Sr2Cu (space group I4/mcm) was studied in PBEsol+D3(BJ), where its calculated band gap equals 0.00 eV.
A film with its surfaces parallel to the (001) planes of CuPd$_{3}$Ba$_{3}$ (approximately 15 Å thick, indexed in the ordered unit cell, with Zn on the outermost Pd sites) was studied in optB88-vdW, where its calculated band gap equals 0.00 eV.
Within HSE06, rhombohedral Ni$_{3}$Ba (space group R$\bar{3}$m) is found to have a calculated band gap of 0.00 eV.
Within LDA, the (10$\bar{1}$0) surface of InTi$_{2}$N MAX phase (thickness t = 10.6 Å) is found to have a calculated band gap of 0.00 eV. As measured, bulk InTi2N (Cr2AlC type, P63/mmc) has a band gap of 0 eV (a metal, no gap).
Within PBEsol+DMFT, the (001) surface of monoclinic Ru$_{2}$NaKO$_{6}$ (space group C2/c) (thickness t = 6.8 Å) (remark: not the ground state) is found to have a calculated band gap of 0.00 eV.
The (11$\bar{2}$0) surface of rhombohedral Zr$_{2}$B (space group R3m) (thickness t = 7.9 Å) was studied in r2SCAN, where its calculated band gap equals 0.00 eV.
Within r2SCAN, tetragonal Ni$_{2}$PtRh (space group I$\bar{4}$m2) is found to have a calculated band gap of 0.00 eV.
monoclinic GaAlLa$_{2}$Ca$_{2}$S$_{8}$ (space group Pm) was studied in r2SCAN, where its calculated band gap equals 1.98 eV.